Computed values

crystal & symmetry & system & functional & remark & result & experiment \\
\hline
perovskite YTiO$_3$ & - & - & GAM & - & largest atomic spin magnetic moment 0.855 Bohr magnetons & ordered moment = 0.77 μB (powder, for Ti, low temperature, neutron diffraction) \\
Li2NbOsO6 & R-3 & - & HSE06 hybrid DFT & not the ground state & largest atomic spin magnetic moment 1.417 Bohr magnetons & - \\
MnIn$_2$GeO$_6$ & R3, #146 & - & MS-B86bl & - & largest atomic spin magnetic moment 4.514 Bohr magnetons & - \\
α-Cu$_3$V$_2$O$_8$ & - & point defect Ru$_{\mathrm{Cu}}$ (5-fold site), 1 in 6 & r2SCAN meta-GGA & - & largest atomic spin magnetic moment 0.915 Bohr magnetons & - \\
Na$_3$CrSiCO$_7$ & P2$_1$/m, #11 & - & BEEF-vdW & - & largest atomic spin magnetic moment 2.796 Bohr magnetons & - \\
ZrO$_2$ & P4$_2$/nmc, #137 & point defect Re$_{\mathrm{Zr}}$, 1 in 16 & r2SCAN meta-GGA & doubtful: two programs disagree under PBEsol & largest atomic spin magnetic moment 0.576 Bohr magnetons & - \\
MoIr & - & thin (110)-oriented layer, about 10 Å thick ({100} on the underlying cubic axes), with Co for the outermost Ir & DFT (PBEsol) & doubtful & largest atomic spin magnetic moment 0.786 Bohr magnetons & - \\
thortveitite-type Co$_2$P$_2$O$_7$ & - & (110) face, 15.0 Å film & HSE06 hybrid DFT & - & largest atomic spin magnetic moment 2.735 Bohr magnetons & - \\
AgCoCl$_3$ & - & isolated sheet & vdW-DF2 & - & largest atomic spin magnetic moment 2.423 Bohr magnetons & - \\
BaUSi$_2$O$_8$ & Cmcm, #63 & point defect H$_{\mathrm{i}}$[0], 24-atom cell & MS1 & doubtful: differences from other cells or methods may come from unequal k-meshes, smearings or other settings & largest atomic spin magnetic moment 0.343 Bohr magnetons & - \\
ZnMoF6 & C2/m & - & LDA (VWN) & - & largest atomic spin magnetic moment 1.237 Bohr magnetons & - \\
NaBiHf$_2$O$_6$ & C2/m, #12 & point defect Nb$_{\mathrm{Hf}}$, 1 in 6 & r2SCAN+D3(BJ) & doubtful: differences from other cells or methods may come from unequal k-meshes, smearings or other settings & largest atomic spin magnetic moment 0.430 Bohr magnetons & - \\
MnNiS2O8 & P-3m1 & - & HSEsol & - & largest atomic spin magnetic moment 4.568 Bohr magnetons & - \\
AlVO3 & C2/m & - & HSE06 hybrid DFT & - & largest atomic spin magnetic moment 1.865 Bohr magnetons & - \\
CdVO3 & Pnma & (100) surface, 14.3 Å film & BEEF-vdW & - & largest atomic spin magnetic moment 0.967 Bohr magnetons & - \\
Hg$_5$ZnTe$_6$ & P3m1, #156 & point defect V$_{\mathrm{Hg}}$[0] (site 5 of 5), 48-atom cell & DFT-LDA & - & largest atomic spin magnetic moment 0.000 Bohr magnetons & - \\
Li2NiO2 & - & (0001) film, about 10 Å thick & OFR2 & - & largest atomic spin magnetic moment 1.542 Bohr magnetons & - \\
monoclinic CoO$_{6}$ReSr$_{2}$ & P2$_{1}$/c, monoclinic & - & DFT (PBEsol) & not the ground state & largest atomic spin magnetic moment 2.252 Bohr magnetons & - \\
Eu$_2$RuH$_6$ & Fm$\bar{3}$m, #225 & (110) face, 7.8 Å film & r2SCAN meta-GGA & - & largest atomic spin magnetic moment 6.572 Bohr magnetons & - \\
Mo$_4$AlS$_8$ & I$\bar{4}$m2, #119 & (001) face, 9.7 Å film & HISS & doubtful: the cells may be in different spin or electronic states, so their differences needn't come from the stated change & largest atomic spin magnetic moment 0.642 Bohr magnetons & - \\
PuO2 & Fm-3m & - & LDA+U & - & largest atomic spin magnetic moment 4.324 Bohr magnetons & - \\
YFeF$_6$ & C2/m, #12 & isolated sheet, 2 layers & HSE06 hybrid DFT & - & largest atomic spin magnetic moment 4.226 Bohr magnetons & - \\
LiCuRuBr$_6$ & R3, #146 & - & PBEsol+SOC & - & largest atomic spin magnetic moment 0.930 Bohr magnetons; magnitude of the largest atomic orbital magnetic moment 0.134 Bohr magnetons & - \\
In$_2$MnNiO$_6$ & P2$_1$/c, #14 & (010) face, 10.6 Å film & HSE06 hybrid DFT & - & largest atomic spin magnetic moment 2.827 Bohr magnetons & - \\